Simulation summary

Q: What does r²SCAN+rVV10 give for C₂H₈Cl₂CoN₄S₂ [No. 9]?
A: The electron effective mass in a direction tilted 2 degrees from the a axis is 8.1 m0 and the electron effective mass along b is 9.1 m0.

Q: What does r²SCAN+rVV10 give for LiZnPSe₄ [No. 82]?
A: The electron effective mass in the ab plane is 1.1 m0 and the effective electron mass in the c direction is 0.80 m0.

Task: estimate the r²SCAN+U result for the barium manganese tantalum oxide Ba₂MnTaO₆ [No. 139].
Answer: electron effective mass in the ab plane 0.36 m0

Task: estimate the r²SCAN+U result for CrTi(PO₄)₃ [No. 1].
Answer: effective electron mass in the c direction 3.5 m0, m_e* along [11̄0] 5.9 m0 and m_e* at 2° from [111̄] 30 m0

Q: What does r²SCAN give for the actinium aluminum ruthenium oxide AcAlRuO₆ [No. 163]?
A: The electron effective mass in the ab plane is 4.9 m0 and the effective electron mass in the c direction is 4.9 m0.

Task: estimate the r²SCAN+U result for BaGdCuFeO5 [P4mm].
Answer: electron effective mass in the ab plane 0.66 m0

Task: estimate the r²SCAN result for the cesium gold bromide Cs₃Au₂Br [No. 123].
Answer: electron effective mass in the ab plane 0.33 m0 and effective electron mass in the c direction 2.6 m0

Task: estimate the r²SCAN+rVV10 result for the rubidium neodymium thulium telluride Rb₃Nd₂TmTe₆ [No. 12].
Answer: electron effective mass along b 0.44 m0, m_e* along a 0.44 m0 and effective electron mass along c* 0.74 m0